{"formula": "Zr substitution for Hf at the (011) twin boundary in m-HfO2", "case": "substitutional on Hf, 0.4 Å off the boundary plane, supercell charge 0, area per solute 1.13 nm²", "xc": "r2SCAN meta-GGA", "remark": "not checked against measurements", "energy change on moving the solute from a substitutional site in bulk HfO2 to the segregation site [eV]": -0.01}